DFT results

According to r2SCAN, Ag3Ni2O4 (space group P63/mmc) has a density of 8.03 g/cm³, an energy above competing phases of 24 meV/atom, a cohesive energy of 3.95 eV/atom and a states at Fermi level of 0.43 per eV per atom.
At the r2SCAN level, Mn$_3$U$_2$Si (space group P6$_3$/mmc, #194) shows a density of 11.83 g/cm³, an energy above competing phases of 9 meV/atom, a cohesive energy of 4.45 eV/atom and a states at Fermi level of 1.11 per eV per atom.
At the r2SCAN+U level, VFeNaO$_4$ (space group Pc, #7) shows a density of 3.77 g/cm³.
At the r2SCAN level, RuOF$_3$ (space group Immm, #71) shows a density of 4.10 g/cm³ and a cohesive energy of 4.02 eV/atom.
At the r2SCAN+U level, Fe$_3$LiO$_5$ (space group C2/m, #12) shows a density of 4.56 g/cm³.
According to r2SCAN, potassium hydrogen sulfate (space group P1, #1) has a density of 2.36 g/cm³ and a cohesive energy of 4.15 eV/atom. When KHSO4 (mercallite, Pbca) is measured, the density is 2.31 g/cm³.
At the r2SCAN+rVV10 level, CrSiO2F2 (space group Cmcm) shows a density of 3.29 g/cm³, an energy above competing phases of 88 meV/atom and a cohesive energy of 5.50 eV/atom.
According to r2SCAN, Sr$_2$Sb$_2$O$_2$Se$_3$ (space group C2/c, #15) has a density of 5.06 g/cm³, an energy above competing phases of -23 meV/atom and a cohesive energy of 4.12 eV/atom.
According to PBE, Ta$_3$Sc$_2$C$_5$ (space group R$\bar{3}$m, #166) has a density of 9.89 g/cm³, an energy above competing phases of -17 meV/atom, a cohesive energy of 7.88 eV/atom and a states at Fermi level of 0.23 per eV per atom.
According to r2SCAN, Co9H (space group I4/mmm) has a density of 8.82 g/cm³, a cohesive energy of 4.45 eV/atom and a states at Fermi level of 0.64 per eV per atom.
According to r2SCAN+U, V$_3$ScNaO$_5$ (space group P2/m, #10) has a density of 4.68 g/cm³ and an energy above competing phases of 27 meV/atom.
At the r2SCAN+rVV10 level, Co$_2$PbCsO$_6$ (space group P312, #149) shows a density of 5.61 g/cm³, an energy above competing phases of 100 meV/atom and a cohesive energy of 4.35 eV/atom.